1. NaSbTe2 (R-3m): diffusion Monte Carlo on cohesion (with LDA's fixed nodes, against r2SCAN) correction by diffusion Monte Carlo to the cohesive energy 0.00 eV per atom
2. MgBeTe2 (I-42d): diffusion Monte Carlo on cohesion (with LDA's fixed nodes, against r2SCAN+rVV10) correction by diffusion Monte Carlo to the cohesive energy -0.15 eV per atom
3. MgSiAsP (I212121): diffusion Monte Carlo on cohesion (with LDA's fixed nodes, against r2SCAN) correction by diffusion Monte Carlo to the cohesive energy -0.05 eV per atom
4. AlSiCN (Pmn21): diffusion Monte Carlo on cohesion (with LDA's fixed nodes, against r2SCAN) correction by diffusion Monte Carlo to the cohesive energy 0.04 eV per atom
5. Al2Ba3P4 (Pnma): diffusion Monte Carlo on cohesion (with LDA's fixed nodes, against r2SCAN) correction by diffusion Monte Carlo to the cohesive energy -0.08 eV per atom
6. weberite-type Ca2Sb2O7: diffusion Monte Carlo on cohesion (with LDA's fixed nodes, against r2SCAN) correction by diffusion Monte Carlo to the cohesive energy 0.05 eV per atom
7. CaBa2SbO5F (I4mm): diffusion Monte Carlo on cohesion (with LDA's fixed nodes, against r2SCAN) correction by diffusion Monte Carlo to the cohesive energy -0.04 eV per atom
8. BeSr2N2 (I4/mmm): diffusion Monte Carlo on cohesion (with LDA's fixed nodes, against r2SCAN) correction by diffusion Monte Carlo to the cohesive energy -0.18 eV per atom
9. hilgenstockite (Ca4O9P2): diffusion Monte Carlo on cohesion (with LDA's fixed nodes, against r2SCAN) correction by diffusion Monte Carlo to the cohesive energy -0.13 eV per atom
10. BN (F-43m): diffusion Monte Carlo on cohesion (with LDA's fixed nodes, against r2SCAN) correction by diffusion Monte Carlo to the cohesive energy 0.01 eV per atom
11. MgSrBaTeO6 (P4/nmm): diffusion Monte Carlo on cohesion (with LDA's fixed nodes, against r2SCAN) correction by diffusion Monte Carlo to the cohesive energy -0.23 eV per atom
12. CaSi7N10 (Pc): diffusion Monte Carlo on cohesion (with LDA's fixed nodes, against r2SCAN) correction by diffusion Monte Carlo to the cohesive energy 0.04 eV per atom
13. Ca4As2S (I-42d): diffusion Monte Carlo on cohesion (with LDA's fixed nodes, against r2SCAN) correction by diffusion Monte Carlo to the cohesive energy -0.24 eV per atom
14. orthorhombic MgSiN2: diffusion Monte Carlo on cohesion (with LDA's fixed nodes, against r2SCAN+rVV10) correction by diffusion Monte Carlo to the cohesive energy -0.14 eV per atom
15. bcc SF6: diffusion Monte Carlo on cohesion (with LDA's fixed nodes, against r2SCAN+rVV10) correction by diffusion Monte Carlo to the cohesive energy -0.15 eV per atom
16. SeO3 (Ama2): diffusion Monte Carlo on cohesion (with LDA's fixed nodes, against r2SCAN+rVV10) correction by diffusion Monte Carlo to the cohesive energy -0.21 eV per atom
17. Al2Ca5Si3O14 (C2/c): diffusion Monte Carlo on cohesion (with LDA's fixed nodes, against r2SCAN) correction by diffusion Monte Carlo to the cohesive energy -0.11 eV per atom
18. BaSeF (Cmce): diffusion Monte Carlo on cohesion (with LDA's fixed nodes, against r2SCAN+rVV10) correction by diffusion Monte Carlo to the cohesive energy -0.18 eV per atom
19. Ba2SiTe4 (P21/m): diffusion Monte Carlo on cohesion (with LDA's fixed nodes, against r2SCAN) correction by diffusion Monte Carlo to the cohesive energy 0.01 eV per atom
20. SiH (P-3m1): diffusion Monte Carlo on cohesion (with LDA's fixed nodes, against r2SCAN+rVV10) correction by diffusion Monte Carlo to the cohesive energy -0.05 eV per atom
21. γ-P3N5: diffusion Monte Carlo on cohesion (with LDA's fixed nodes, against r2SCAN) correction by diffusion Monte Carlo to the cohesive energy -0.03 eV per atom
22. β-Y2Si2O7 (C2/m): diffusion Monte Carlo on cohesion (with LDA's fixed nodes, against r2SCAN) correction by diffusion Monte Carlo to the cohesive energy 0.08 eV per atom
23. As (I-43m): diffusion Monte Carlo on cohesion (with LDA's fixed nodes, against r2SCAN+rVV10) correction by diffusion Monte Carlo to the cohesive energy -0.14 eV per atom
24. SrBa3Sb2O9 (P-1): diffusion Monte Carlo on cohesion (with LDA's fixed nodes, against r2SCAN) correction by diffusion Monte Carlo to the cohesive energy 0.02 eV per atom
25. SiAsSe (C2/m): diffusion Monte Carlo on cohesion (with LDA's fixed nodes, against r2SCAN+rVV10) correction by diffusion Monte Carlo to the cohesive energy -0.15 eV per atom
26. B1 MgO: diffusion Monte Carlo on cohesion (with LDA's fixed nodes, against r2SCAN) correction by diffusion Monte Carlo to the cohesive energy -0.09 eV per atom
27. LiSi2N3 (Cmc21): diffusion Monte Carlo on cohesion (with LDA's fixed nodes, against r2SCAN+rVV10) correction by diffusion Monte Carlo to the cohesive energy -0.05 eV per atom
28. Na4MgS6C6N6 (P-31c): diffusion Monte Carlo on cohesion (with LDA's fixed nodes, against r2SCAN) correction by diffusion Monte Carlo to the cohesive energy -0.07 eV per atom
29. Na2SiTeO6 (R3): diffusion Monte Carlo on cohesion (with LDA's fixed nodes, against r2SCAN) correction by diffusion Monte Carlo to the cohesive energy -0.13 eV per atom
30. Rb3BS3 (P21/c): diffusion Monte Carlo on cohesion (with LDA's fixed nodes, against r2SCAN+rVV10) correction by diffusion Monte Carlo to the cohesive energy -0.08 eV per atom
31. K2S2 (P-62m): diffusion Monte Carlo on cohesion (with LDA's fixed nodes, against r2SCAN+rVV10) correction by diffusion Monte Carlo to the cohesive energy -0.12 eV per atom
32. SiAsTe3 (R-3): diffusion Monte Carlo on cohesion (with LDA's fixed nodes, against r2SCAN+rVV10) correction by diffusion Monte Carlo to the cohesive energy -0.17 eV per atom